DFT-PBEsol predicts that Pb2AlNbO6 [Fm-3m] has a highest zone-center phonon frequency of the computed cell of 805.9 cm^-1, a ν_VRH of 0.280, a polycrystalline longitudinal sound velocity of 5.982 km/s, a polycrystalline transverse sound velocity of 3.305 km/s and an elastic Debye temperature θD of 479.4 K.